First-principles data

r2SCAN+rVV10 with HSE06 band edges predicts that Cr on Pt's site in PtS2 [R-3m] (remark: further charges may be stable) has a transition level ε(0/−) measured from the VBM of 0.23 eV and a transition level ε(0/−) measured down from the CBM of 1.53 eV.
DD-RSH-CAM predicts that F substituting for S (F_S) in Sc₂Se₂S [C2/m, #12] has a transition level ε(+/0) measured from the VBM of 1.79 eV and a transition level ε(+/0) measured down from the CBM of 0.01 eV.
r2SCAN with HSE06 band edges gives Zr substituting for Pr (Zr_Pr) in NaPr(SeO₄)₂ [P1̄, #2] (remark: 4f levels left out) a transition level ε(+/−) measured from the VBM of 3.32 eV and a transition level ε(+/−) measured down from the CBM of 2.46 eV.
DD-RSH-CAM gives Pb substituting for Si (Pb_Si) in beta-Si₃N₄ a transition level ε(0/2−) measured from the VBM of 4.09 eV, a transition level ε(0/2−) measured down from the CBM of 2.83 eV, a transition level ε(2−/4−) measured from the VBM of 6.62 eV and a transition level ε(2−/4−) measured down from the CBM of 0.29 eV.
HSE gives a H interstitial (Hᵢ) in pabstite (BaSnSi₃O₉) a transition level ε(+/−) measured from the VBM of 4.30 eV and a transition level ε(+/−) measured down from the CBM of 1.50 eV.
r2SCAN with HSE06 band edges predicts that Tm on Zn's site in ZnGa2GeN4 [I-42m] (remark: 4f levels left out) has a transition level ε(+/0) measured from the VBM of 2.96 eV and a transition level ε(+/0) measured down from the CBM of 0.03 eV.
r2SCAN with HSE06 band edges predicts that a Sb-on-Ba antisite defect (Sb_Ba) in BaSb₂B₂O₇ [R32, #155] (remark: further charges may be stable) has a transition level ε(+/0) measured from the VBM of 2.34 eV and a transition level ε(+/0) measured down from the CBM of 1.24 eV.
DD-RSH-CAM gives Sn substituting for Sb (Sn_Sb) in orthorhombic Sb₂Se₃ (Wyckoff position 4c at (0.36, 0.25, 0.96)) a transition level ε(+/−) measured from the VBM of 0.49 eV and a transition level ε(+/−) measured down from the CBM of 0.89 eV.
HSE predicts that F on Se's site in rhombohedral Bi2Se3 [R-3m] (site 6c at 0 0 0.21) (remark: further charges may be stable) has a transition level ε(+/0) measured from the VBM of 0.79 eV and a transition level ε(+/0) measured down from the CBM of 0.00 eV.
DD-RSH-CAM gives Li substituting for Sr (Li_Sr) in antiferrodistortive SrTiO₃ (remark: By its imaginary polar vibration the perfect crystal would distort at 0 K, and these numbers are for the undistorted form) a transition level ε(+/−) measured from the VBM of 1.15 eV and a transition level ε(+/−) measured down from the CBM of 3.17 eV.
r2SCAN with HSE06 band edges gives a Zn interstitial (Znᵢ) in ZnAsF₅ [C2/c, #15] (remark: further charges may be stable; From another starting structure this defect rearranged the whole cell, so a lower form exists, its energies are upper limits, and its levels may be wrong) a transition level ε(2+/0) measured from the VBM of 3.58 eV and a transition level ε(2+/0) measured down from the CBM of 2.95 eV.
r2SCAN with HSE06 band edges gives a Zr vacancy defect (v_Zr) in HfZr₃O₈ [P1, #1] (Wyck. 1a, frac. coords. 0.0 0.5 0.56) a transition level ε(2−/4−) measured from the VBM of 1.78 eV and a transition level ε(2−/4−) measured down from the CBM of 3.76 eV.